Calculated properties

| Formula | Symmetry | Theory | Effective mass of electrons [mₑ] |
|---|---|---|---|
| Cd3AsI3 | Pm | r2SCAN+rVV10 | 0.17 |
| Tl2F3 | C2/m | r2SCAN | 0.76 |
| C6H2N14O4 | P2_1/c | r2SCAN+rVV10 | 8.30 |
| K2MnGeCl6 | P-1 | r2SCAN+U+rVV10 | 0.82 |
| Mg3MnN3 | P6_3/mmc | r2SCAN | 2.20 |
| Ba2CmRuO6 | Fm-3m | r2SCAN | 0.43 |
| Ca6NiN5 | P6_3/mcm | r2SCAN | 4.00 |
| zircon-type thulium vanadate | - | r2SCAN | 1.20 |
| NaCoHfS3 | P2_1/m | r2SCAN | 1.70 |
| MgCrP2O7 | P-1 | r2SCAN+U | 3.20 |
| LiAg2BrCl2 | Cmc2_1 | r2SCAN+rVV10 | 0.42 |
| SmBO3 | P-1 | r2SCAN | 2.80 |
| ThAl4C4 | I4/m | r2SCAN | 0.51 |
| AgAsTeO6 | P-31c | r2SCAN | 0.36 |
| Ag2SbO4 | P4_122 | r2SCAN | 10.00 |
| PtC6N4H12Cl2 | P-1 | r2SCAN+rVV10 | 6.60 |
| NaLiWF6 | C2/c | r2SCAN+U | 44.00 |
| PdF2 | P21/c | r2SCAN+rVV10 | 2.10 |
| CsTlGeF6 | P312 | r2SCAN | 1.10 |
| NaCu(SO4)2 | C2/m | r2SCAN | 5.60 |
| Ga2TaSbO8 | Cmmm | r2SCAN | 0.67 |
| Cs2CO3 (cesium carbonate) | P2_1/c | r2SCAN | 0.58 |
| Na3Ag3P2 | R-3m | r2SCAN | 0.22 |
| FrSnBr3 | Pm-3m | r2SCAN+rVV10 | 0.26 |
| C4H14N16O2 | P-1 | r2SCAN+rVV10 | 36.00 |
| RbLiPaS3 | P2_1/m | r2SCAN+rVV10 | 14.00 |
| FrTaN2 | Fd-3m | r2SCAN | 0.48 |
| NaAgPuI6 | P312 | r2SCAN+rVV10 | 9.00 |
| AgSbOS | P2_1 | r2SCAN | 0.51 |
| Ag3AuS2 | I4_132 | r2SCAN | 0.26 |
| CsNaAc2O4 | Cmcm | r2SCAN | 0.65 |
| C14H12FeN2O6 | C2/c | r2SCAN+rVV10 | 6.40 |